With r2SCAN+rVV10, we obtain for a neutral manganese monovacancy (V<sub>Mn</sub>) in Mn<sub>2</sub>AlSi [P4/mmm] (32-atom supercell) (remark: doubtful: the cells may be in different spin or electronic states, so their differences needn't come from the stated change) a net spin moment of the cell of 23.51 μB and a largest spin moment on one atom of 2.881 μB. Calculations on a nickel atom occupying a magnesium lattice site (Ni<sub>Mg</sub>) (11-fold site) in Mg<sub>9</sub>Si<sub>5</sub> [P6<sub>3</sub>/m] (1 out of 18) with MS-PBEl yield a density of states within about 0.4 eV of the Fermi level of 0.239 states/eV per atom. With HSEsol, we obtain for barium oxide (BaO) [P6<sub>3</sub>/mmc] a calculated smallest direct gap of 3.384 eV. Experimentally, BaO (NaCl type, Fm-3m) has a smallest direct gap of 3.98 eV (single crystal, 2 K, direct gap at X point). With DFT (r2SCAN), we obtain for Sn3Ge2 [Cm] a density of states within about 0.4 eV of the Fermi level of 0.078 states/eV per atom. With hybrid DFT (HSE06), we obtain for a sulfur atom occupying an arsenic lattice site (S<sub>As</sub>) in Zn<sub>2</sub>Si<sub>2</sub>P<sub>3</sub>As [C2] (1 out of 4) (remark: doubtful: it includes the strain energy of another functional's geometry) a substitution energy of 0.72 eV. Calculations on the (110) surface plane of SiSn [I2<sub>1</sub>3] (10.1 Å slab, dangling bonds saturated with H) with DFT (LDA) yield an ionization energy of 4.62 eV. Calculations on the (110) surface plane of TiWB<sub>2</sub> [Amm2] (slab thickness = 6.6 Å) with MS-B86bl yield a work function of 4.19 eV. With DFT-PBEsol, we obtain for the (11-20) surface of CsRb3Au4 [R-3m] (11.5 Å film) a calculated band gap of 0.20 eV. With hybrid DFT (HSE06), we obtain for the (110) surface plane of Na<sub>2</sub>LiCoH<sub>6</sub> [Fm-3m] (slab thickness = 4.9 Å) an ionization energy of 5.96 eV. With DFT-PBEsol, we obtain for neutral interstitial oxygen (O<sub>i</sub>) in TaRh<sub>7</sub> [Fm-3m] (32-atom supercell) a density of states within about 0.4 eV of the Fermi level of 0.972 states/eV per atom. With HISS+SOC, we obtain for a 2D sheet of Bi<sub>2</sub>S<sub>2</sub>Te [R-3m] (thickness of 3 layers) a calculated band gap of 0.65 eV. Calculations on the (11-20) surface of TaWMo2C4 [P3m1] (4.4 Å film) with vdW-DF3-opt2 yield a density of states within about 0.2 eV of the Fermi level of 0.688 states/eV per atom. With hybrid DFT (HSE06), we obtain for a neutral iron-on-silicon antisite defect (Fe<sub>Si</sub>) in Fe<sub>6</sub>BSi<sub>2</sub> [P31m] (27-atom supercell) a density of states within about 0.4 eV of the Fermi level of 0.268 states/eV per atom, a spin polarisation near the Fermi level of -52.59 %, a net spin moment of the cell of 47.52 μB and a largest spin moment on one atom of 3.076 μB. With hybrid DFT (HSE06), we obtain for the (10-11) surface plane of MgPd<sub>3</sub>Au<sub>3</sub> [P6<sub>3</sub>/m] (slab thickness = 7.6 Å) a calculated band gap of 0.00 eV. With GAM, we obtain for Sc<sub>2</sub>LiGa<sub>2</sub> [P4/mbm] (remark: doubtful: it relaxed to a cell whose proportions differ from the given one's by over 8%) a volume of 19.5 Å³ per atom. Calculations on P substituting for C in Ti3TaC2 [P63/mmc] (1 in 16) with SevenNet-0 (machine-learned potential) yield a substitution energy of 0.52 eV.